## Cs2RhF4Cl2 (I4/mmm, No. 139), neutral Cl self-interstitial, 36-atom cell
hybrid DFT (HSE06) results
calculated width of the largest electronic gap close to E_F: 1.045 eV
calculated energy gap between occupied and unoccupied states: 0.568 eV
total spin magnetic moment of the cell: 3 μ_B
largest atomic spin magnetic moment: 0.711 μ_B

## CsI4 (P21/c, No. 14), (001) face, 5.1 Å film
hybrid DFT (HSE06) results
EA: 3.55 eV

## Ge2HfTiO6 (R3m, No. 160)
DFT (r2SCAN) results
formation energy: -2.51 eV per atom

## Mg2HgZnS4 (R3m, No. 160), Se substituting for S (next to 4 Mg), 6.25% Se
HISS results
remark: doubtful: differences from other cells or methods may come from unequal k-meshes, smearings or other settings
calculated width of the largest electronic gap close to E_F: 2.558 eV
calculated energy gap between occupied and unoccupied states: 2.558 eV

## Ti4AgAu5 (Cmmm, No. 65)
N12 results
mean density of states in a window of roughly ±0.4 eV centred on E_F: 1.094 states/eV per atom

## CdHg5Se2Te4 (Cm, No. 8)
DFT (LDA) results
calculated energy gap between occupied and unoccupied states: 0.000 eV

## AgIn (P6/mmm, No. 191), Li substituting for Ag, 1 in 18
DFT (r2SCAN) results
cell parameter a: 5.750 Å
cell length c: 4.772 Å
average of the 10 shortest interatomic distances from the doping site: 2.852 Å
change in cell volume per atom: -0.534 %

## BaRh3Ge2 (Imma, No. 74), Ga substituting for Ge, 1 in 12
r²SCAN+SOC results
remark: doubtful: it includes the strain energy of another functional's geometry
energy of substitution: 0.12 eV

## Zn4SiGeO8 (I-4)
DFT (PBEsol) results
cell volume per atom: 11.7 A^3/atom

## BaPtGa3, (100) slab, about 11 Å thick, with Al for the outermost Ga
HSE12s results
calculated bandgap: 0.00 eV

## V4GaGeC2 (P-6m2, No. 187), (11-20) face, 5.9 Å film
DFT (r2SCAN) results
mean density of states in a window of roughly ±0.2 eV centred on E_F: 0.724 states/eV per atom

## K5AuP2 (R-3m), (11-20) surface, 11.1 Å film
hybrid DFT (HSE06) results
ionisation energy: 2.42 eV

## MgLa2Rh3Ge4 (P-4m2, No. 115), neutral Rh vacancy (5-fold site), 30-atom cell, from the pure elements
DFT (r2SCAN) results
formation energy E_f: 1.75 eV

## Ta4Pt4SiGe3 (Pm)
HISS+SOC results
calculated bandgap: 0.00 eV

## Rh3Cu (R-3m, No. 166), (10-10) face, 7.7 Å film
DFT (r2SCAN) results
mean density of states in a window of roughly ±0.2 eV centred on E_F: 1.381 states/eV per atom

## RbSiH3 (P21/m, No. 11), (001) face, 13.2 Å film
TASK results
calculated bandgap: 3.38 eV

## Na2LiScCl6 (R3, No. 146), Sr substituting for Na (site 2 of 2), 1 in 6
vdW-DF-cx results
calculated width of the largest electronic gap close to E_F: 4.158 eV
calculated energy gap between occupied and unoccupied states: 0.000 eV

## AcCd2BiO6 (R3, No. 146), Cl substituting for O (site 1 of 2), 1 in 18
hybrid DFT (HSE06) results
calculated width of the largest electronic gap close to E_F: 1.692 eV
calculated energy gap between occupied and unoccupied states: 0.500 eV
total spin magnetic moment of the cell: 1 μ_B
largest atomic spin magnetic moment: 0.216 μ_B

## Na6Ca3Ge3Se2Br16 (P1, No. 1), close pair
hybrid DFT (HSE06) results
calculated width of the largest electronic gap close to E_F: 2.903 eV
calculated energy gap between occupied and unoccupied states: 2.903 eV
pair binding energy (negative = bound): -1.329 eV

## MnFePt2Ni12 (P4/mmm, No. 123), neutral Ni antisite on the Pt site (site 2 of 2), 32-atom cell, from the pure elements
DFT (PBEsol) results
formation energy E_f: 0.23 eV

## HfZrNbN2 (R3m), B substituting for N (next to 3 Hf and 3 Zr), 25% B
DFT (r2SCAN) results
mean density of states in a window of roughly ±0.4 eV centred on E_F: 0.435 states/eV per atom

## Sc2AsSe (R-3m, No. 166), (11-20) face, 7.6 Å film
MACE-MPA-0 (machine-learned potential) results
specific surface energy: 1.00 J/m²

## Zr7CN6 (C2/m, No. 12), neutral Zr vacancy (site 1 of 4), 42-atom cell, from the pure elements
DFT (r2SCAN) results
formation energy E_f: 3.13 eV

## CuAl2-type AgIn2, vanadium substituting for In, 1 in 16
DFT (r2SCAN) results
mean density of states in a window of roughly ±0.4 eV centred on E_F: 0.426 states/eV per atom
spin polarization near the Fermi level: 12.02 %
total spin magnetic moment of the cell: 3.351 μ_B
largest atomic spin magnetic moment: 3.079 μ_B

## Ta4Nb (I4/m, No. 87), (001) face, 11.5 Å film
DFT (r2SCAN) results
work function φ: 3.69 eV

## BaAl2Ge2 (I4/mmm, No. 139), Ga substituting for Ge, 1 in 10
DFT (r2SCAN) results
remark: doubtful: it includes the strain energy of another functional's geometry
energy of substitution: 0.56 eV

## MgLa2P2, (100) film, about 12 Å thick (on the ordered crystal's own axes)
HSE12s results
mean density of states in a window of roughly ±0.2 eV centred on E_F: 0.353 states/eV per atom

## Sc3CuZn3Si2 (P-62m, No. 189)
r²SCAN+D3(BJ) results
formation energy: -0.66 eV per atom

## AgNCO (P21/m, No. 11), Cl substituting for O, 1 in 8
rVV10 results
remark: doubtful: the cell isn't fully relaxed
total spin magnetic moment of the cell: 0.832 μ_B
largest atomic spin magnetic moment: 0.160 μ_B

## In4Sn4Bi3Sb (P3m1)
DFT (r2SCAN) results
cell volume per atom: 30.5 A^3/atom

## Mg3Y3Zn2Al (P31m, No. 157)
hybrid DFT (HSE06) results
mean density of states in a window of roughly ±0.4 eV centred on E_F: 0.483 states/eV per atom

## FePt3Ga (C2/c, No. 15), (100) face, 4.4 Å film
DFT (PBEsol) results
magnetic moment: 0.78 Bohr magnetons per atom